DFT results

| compound | case | theory | remark | result |
|---|---|---|---|---|
| the reaction N2O* → NO* + N* on Mo(110) precovered with 1.7 PhEt per nm² | 1.75 nm² cell, PhEt: ethylbenzene | optB88-vdW//rev-vdW-DF2 | the same calculation in rev-vdW-DF2 missed its lab check on clean surfaces' barriers; the search may have missed a lower arrangement of the layer | E<sub>TS</sub> − E(separately adsorbed products) 2.64 eV; transition-state level on the energy profile, with the gas-phase reactant as zero -2.55 eV |
| SiH<sub>3</sub>CH<sub>3</sub>(ads) → SiH<sub>2</sub>CH<sub>3</sub>(ads) + H(ads) over Cp-precovered (1.9 per nm²) Co/Si-terminated CoSi(100) | surface cell area 1.56 nm² | rev-vdW-DF2 | this method missed its lab check on clean surfaces' barriers | E<sub>TS</sub> − E(separately adsorbed products) 0.50 eV; transition-state level on the energy profile, with the gas-phase reactant as zero -1.07 eV |
| Si<sub>3</sub>H<sub>8</sub>* → SiH<sub>3</sub>SiH<sub>2</sub>* + SiH<sub>3</sub>* on Si-terminated Mo<sub>3</sub>Si(110) with 3.0 CO nm⁻² preadsorbed | surface cell area 1.35 nm² | RPBE//rev-vdW-DF2 | an adsorbate has partly split | E<sub>TS</sub> − E(separately adsorbed products) 1.42 eV |
| the reaction SiHCl3* → SiHCl2* + Cl* on Si-terminated NbSi2(10-12) precovered with 13.7 Si per nm² | 1.53 nm² cell | rev-vdW-DF2 | this method missed its lab check on clean surfaces' barriers; the surface itself rearranges; the layer has a lower arrangement that the search missed | E<sub>TS</sub> − E(separately adsorbed products) 1.80 eV |
| breakup of surface-bound Rh(PF<sub>3</sub>) into surface-bound Rh and PF<sub>3</sub> fragments on (111)-oriented rhodium predosed with phosphorus to a surface density of 6.0 atoms/nm² | surface cell area 1.01 nm² | rev-vdW-DF2 | this method missed its lab check on clean surfaces' barriers; the surface itself rearranges; the barrier may be too high, as the path starts above the reactants' lowest state | E<sub>TS</sub> − E(separately adsorbed products) 0.91 eV |
| reaction SiH<sub>2</sub>I<sub>2</sub>* → SiH<sub>2</sub>I* + I* on Ni-terminated δ-Ni<sub>2</sub>Si(100) (axes b < a < c) precovered with 2.9 PF<sub>3</sub> per nm² | surface cell area 1.05 nm² | rev-vdW-DF2 | this method missed its lab check on clean surfaces' barriers; the layer rearranges into a higher form than its reference, and a lower one may exist | E<sub>TS</sub> − E(separately adsorbed products) 1.08 eV; transition-state level on the energy profile, with the gas-phase reactant as zero -1.94 eV; TS energy shift, covered minus clean surface, gas-referenced 0.40 eV |
| dissociation of adsorbed Si<sub>2</sub>H<sub>6</sub> into adsorbed SiH<sub>3</sub>SiH<sub>2</sub> and H on the Ni-covered, Si-terminated NiSi<sub>2</sub>(111) surface (15.6 Ni nm⁻²) | surface cell area 1.15 nm² | RPBE//rev-vdW-DF2 | the surface itself rearranges | E<sub>TS</sub> − E(separately adsorbed products) 0.53 eV; transition-state level on the energy profile, with the gas-phase reactant as zero -0.92 eV |
| the reaction Si2H6* → SiH3SiH2* + H* on Si-terminated CoSi2(111) precovered with 5.4 SiCl per nm² | 1.12 nm² cell | optB88-vdW//rev-vdW-DF2 | the same calculation in rev-vdW-DF2 missed its lab check on clean surfaces' barriers; an adsorbed state may be short-lived | E<sub>TS</sub> − E(separately adsorbed products) 1.21 eV |
| SiH<sub>2</sub>I<sub>2</sub>* → SiHI<sub>2</sub>* + H* on Ru/Si-terminated CsCl-type RuSi(110) with 5.1 I/nm² preadsorbed | surface cell area 0.97 nm² | RPBE//rev-vdW-DF2 | the layer rearranges into a higher form than its reference, and a lower one may exist | E<sub>TS</sub> − E(separately adsorbed products) 0.63 eV |
| dissociation of adsorbed SiH<sub>3</sub>CH<sub>3</sub> into adsorbed CH<sub>3</sub> and SiH<sub>3</sub> on the Si-terminated (112) surface of tetragonal WSi<sub>2</sub> carrying 18.5 W atoms per nm² | surface cell area 1.24 nm² | rev-vdW-DF2 | this method missed its lab check on clean surfaces' barriers; an adsorbed state may be short-lived; the layer is metastable; only an estimate, as no saddle converged; further bonds break past the saddle | E<sub>TS</sub> − E(separately adsorbed products) 0.96 eV |
| the reaction Ir(CO)* → Ir* + CO* on Al/Ir-terminated IrAl(110) precovered with 6.8 Al(CH3) per nm² | 1.02 nm² cell | optB88-vdW//rev-vdW-DF2 | the same calculation in rev-vdW-DF2 missed its lab check on clean surfaces' barriers; the layer rearranges into a higher form than its reference, and a lower one may exist; the barrier may be too high, as the path starts above the reactants' lowest state | E<sub>TS</sub> − E(separately adsorbed products) 1.04 eV |
| SiH<sub>3</sub>Cl(ads) → SiH<sub>3</sub>(ads) + Cl(ads) over Cp-precovered (1.9 per nm²) Ni/Si-terminated NiSi(111) | surface cell area 1.54 nm² | r2SCAN+rVV10//rev-vdW-DF2 | the same calculation in rev-vdW-DF2 missed its lab check on clean surfaces' barriers | E<sub>TS</sub> − E(separately adsorbed products) 1.57 eV; transition-state level on the energy profile, with the gas-phase reactant as zero -0.46 eV |
| decomposition of Al(CH<sub>3</sub>)<sub>3</sub>* to Al(CH<sub>3</sub>)<sub>2</sub>* + CH<sub>3</sub>* on PF<sub>3</sub>-covered Al/Ni-terminated NiAl(110) at 3.2 PF<sub>3</sub>/nm² | surface cell area 0.94 nm² | optB88-vdW//rev-vdW-DF2 | the same calculation in rev-vdW-DF2 missed its lab check on clean surfaces' barriers | E<sub>TS</sub> − E(separately adsorbed products) 0.49 eV; transition-state level on the energy profile, with the gas-phase reactant as zero -0.42 eV; TS energy shift, covered minus clean surface, gas-referenced 0.30 eV |
| CH<sub>3</sub>OH* → CH<sub>3</sub>* + OH* on C<sub>2</sub>H<sub>5</sub>-precovered Ru(10-15) (5.9 C<sub>2</sub>H<sub>5</sub>/nm²) | surface cell area 1.35 nm² | RPBE//rev-vdW-DF2 | the layer rearranges into a higher form than its reference, and a lower one may exist; the layer rearranges into a lower form than its reference; the layer has a lower arrangement that the search missed; the search may have missed a lower arrangement of the layer | E<sub>TS</sub> − E(separately adsorbed products) 1.83 eV |
| the reaction SiH3CH3* → SiH2CH3* + H* on Si-terminated TaSi2(10-12) precovered with 3.9 N(CH3)2 per nm² | 1.53 nm² cell | optB88-vdW//rev-vdW-DF2 | the same calculation in rev-vdW-DF2 missed its lab check on clean surfaces' barriers; the surface itself rearranges; the layer rearranges into a higher form than its reference, and a lower one may exist; getting through the layer probably has a higher barrier | E<sub>TS</sub> − E(separately adsorbed products) 0.94 eV; transition-state level on the energy profile, with the gas-phase reactant as zero -0.14 eV; TS energy shift, covered minus clean surface, gas-referenced 0.45 eV |
| N<sub>2</sub>H<sub>4</sub>(ad) → 2 NH<sub>2</sub>(ad) on Ir(211) (NH precoverage: 9.1 nm⁻²) | surface cell area 1.09 nm² | optB88-vdW//rev-vdW-DF2 | the same calculation in rev-vdW-DF2 missed its lab check on clean surfaces' barriers; the layer rearranges into a higher form than its reference, and a lower one may exist; the barrier may be too high, as the path starts above the reactants' lowest state; the saddle has no imaginary mode on a rigid slab; the barrier may be too low, as DFT didn't follow the whole path | E<sub>TS</sub> − E(separately adsorbed products) 1.89 eV |
| SiH<sub>3</sub>CH<sub>3</sub>* → SiH<sub>2</sub>CH<sub>3</sub>* + H* on Si-terminated IrSi(011) (b < a < c) with 5.1 F nm⁻² preadsorbed | surface cell area 1.57 nm² | RPBE//rev-vdW-DF2 | - | E<sub>TS</sub> − E(separately adsorbed products) 1.55 eV |
| CH<sub>3</sub>C(C)O(ads) → CH<sub>3</sub>CC(ads) + O(ads) on RhSi(011) (MnP structure, b < a < c), Si termination, Si precoverage 15.2 nm⁻² | surface cell area 1.58 nm² | rev-vdW-DF2 | this method missed its lab check on clean surfaces' barriers; the barrier may be too high, as the path starts above the reactants' lowest state; the surface itself rearranges | E<sub>TS</sub> − E(separately adsorbed products) 1.90 eV |
| the reaction CH3CH(CH2)CH3* → CH3C(CH2)CH3* + H* on Al-terminated Al3Ta(110) precovered with 17.2 Al per nm² | 1.4 nm² cell | rev-vdW-DF2 | this method missed its lab check on clean surfaces' barriers | E<sub>TS</sub> − E(separately adsorbed products) 0.68 eV |
| reaction SiH2Cl2* → SiHCl2* + H* on Si-terminated PtSi(011) (axes b < a < c) precovered with 3.8 CH3 per nm² | surface cell area 1.58 nm² | RPBE//rev-vdW-DF2 | - | E<sub>TS</sub> − E(separately adsorbed products) 1.50 eV; transition-state level on the energy profile, with the gas-phase reactant as zero 0.56 eV; TS energy shift, covered minus clean surface, gas-referenced 0.00 eV |